Relaxed structures from a DFT study of Ag on Sn's site in Zn2SnO4 (P4122)

They can include metastable forms and reference structures, such as a clean host or a free molecule. Learned potentials proposed many of the starting structures, and made any amorphous part.

The host's own cell (Zn2SnO4), relaxed in HSE06 with the lattice held:
{"group": "P4_122", "cell": {"a": 6.133, "c": 8.615}, "sites": [["O", "8d", 0.0221, 0.2414, 0.2609], ["O", "8d", 0.2434, 0.4878, 0.4943], ["Sn", "4a", 0, 0.2648, 0.5], ["Zn", "4b", 0.2741, 0.5, 0.25], ["Zn", "4c", 0.2467, 0.2467, 0.875]]}

The host's own cell (Zn2SnO4), relaxed in DD-RSH-CAM with the lattice held:
{"group": "P4_122", "cell": {"a": 6.133, "c": 8.615}, "sites": [["O", "8d", 0.022, 0.2402, 0.2622], ["O", "8d", 0.2424, 0.485, 0.4944], ["Sn", "4a", 0, 0.2633, 0.5], ["Zn", "4b", 0.2722, 0.5, 0.25], ["Zn", "4c", 0.2477, 0.2477, 0.875]]}
